## triclinic ordered Zr0.5Ti0.5S3 in P-1
BEEF-vdW results
computed band gap E_g: 0.77 eV

## trigonal Cu7MgS5Se3 in P3m1, (0001) plane strained biaxially by +0.5%
hybrid DFT (HSE06) results
computed band gap E_g: 0.00 eV